{"compound": "In2Cu2Ag2TiZr", "space_group": "No. 115", "system": "cell parameters taken from ZrTiPd2Cu2In2", "method": "hybrid DFT (HSE06)", "density of states N(E) averaged over approximately E_F ± 0.2 eV [states/eV per atom]": 0.386}
{"compound": "W5Pt", "space_group": "Cmmm", "method": "hybrid DFT (HSE06)", "formation enthalpy [eV/atom]": 0.13}